Computed values

ordered Zr₀.₅Ti₀.₅O₂ (P2₁/m, no. 11), neutral vacancy on the oxygen sublattice (V_O) (site 1 of 4), 24-atom supercell
functional: DFT-PBEsol
mean outward shift of the defect site's first shell of neighbours: -0.020 Å
largest shift of a host atom: 0.189 Å

pyrite-type rhodium ditelluride, neutral vacancy on the rhodium sublattice (V_Rh), 24-atom supercell
functional: DFT-r2SCAN
mean outward shift of the defect site's first shell of neighbours: 0.005 Å
largest shift of a host atom: 0.075 Å

NbO₂ (niobium(IV) oxide) (I4₁/a, no. 88), neutral vacancy on the niobium sublattice (V_Nb), 24-atom supercell
functional: DFT-PBEsol
mean outward shift of the defect site's first shell of neighbours: 0.155 Å
largest shift of a host atom: 0.454 Å

GeSi7 (R3), neutral Si vacancy (site 3 of 3), 32-atom cell
functional: DFT-PBEsol
mean outward shift of the defect site's first shell of neighbours: -0.412 Å
largest shift of a host atom: 1.047 Å

cubic perovskite CsCdF3 (Pm-3m), neutral Cd vacancy, 40-atom cell
functional: DFT-r2SCAN
mean outward shift of the defect site's first shell of neighbours: 0.169 Å
largest shift of a host atom: 0.169 Å

ordered Sn₀.₅Si₀.₅C (P3m1, no. 156), neutral vacancy on the tin sublattice (V_Sn) (site 3 of 3), 36-atom supercell
functional: DFT-PBE
mean outward shift of the defect site's first shell of neighbours: 0.019 Å
largest shift of a host atom: 0.186 Å

CrN (chromium mononitride) (I4/mmm, no. 139), neutral vacancy on the nitrogen sublattice (V_N), 32-atom supercell
functional: DFT-PBEsol
mean outward shift of the defect site's first shell of neighbours: -0.018 Å
largest shift of a host atom: 0.032 Å

ordered Ta₀.₅Nb₀.₅Co₂ (F-43m, no. 216), neutral tantalum-on-cobalt antisite (Ta_Co), 24-atom supercell
functional: DFT-PBEsol
mean outward shift of the defect site's first shell of neighbours: 0.039 Å
largest shift of a host atom: 0.112 Å

La₂LuYO₆ (Pm, no. 6), neutral vacancy on the lanthanum sublattice (V_La) (site 1 of 2), 30-atom supercell
functional: DFT-PBEsol
mean outward shift of the defect site's first shell of neighbours: 0.249 Å
largest shift of a host atom: 0.762 Å

ordered Si₀.₅Ge₀.₃₇₅Sn₀.₁₂₅ (Cm, no. 8), neutral vacancy on the tin sublattice (V_Sn), 32-atom supercell
functional: DFT-PBEsol
mean outward shift of the defect site's first shell of neighbours: -0.430 Å
largest shift of a host atom: 0.587 Å

theta-aluminium oxide, neutral vacancy on the oxygen sublattice (V_O) (site 2 of 3), 30-atom supercell
functional: DFT-PBE
mean outward shift of the defect site's first shell of neighbours: -0.069 Å
largest shift of a host atom: 0.147 Å

ZnSnPAs (R3m, no. 160), neutral zinc-on-tin antisite (Zn_Sn), 28-atom supercell
functional: DFT-PBE
mean outward shift of the defect site's first shell of neighbours: -0.142 Å
largest shift of a host atom: 0.223 Å

ordered W₀.₅Mo₀.₅SeTe (P-6m2, no. 187), neutral vacancy on the tungsten sublattice (V_W), 24-atom supercell
functional: rev-vdW-DF2
mean outward shift of the defect site's first shell of neighbours: -0.102 Å
largest shift of a host atom: 0.296 Å

ordered Ge₀.₂₅Si₀.₇₅O₂ (Cmmm, no. 65), neutral germanium-on-silicon antisite (Ge_Si) (site 2 of 2), 24-atom supercell
functional: DFT-PBE
mean outward shift of the defect site's first shell of neighbours: 0.066 Å
largest shift of a host atom: 0.084 Å

ZrTa₄C₅ (C2/m, no. 12), neutral vacancy on the carbon sublattice (V_C) (next to 5 Ta and 1 Zr), 30-atom supercell
functional: DFT-PBE
mean outward shift of the defect site's first shell of neighbours: 0.088 Å
largest shift of a host atom: 0.114 Å

HfZr2TiO8 (I-4), neutral Hf-on-Zr antisite (4-fold site), 24-atom cell
functional: DFT-PBEsol
mean outward shift of the defect site's first shell of neighbours: -0.004 Å
largest shift of a host atom: 0.019 Å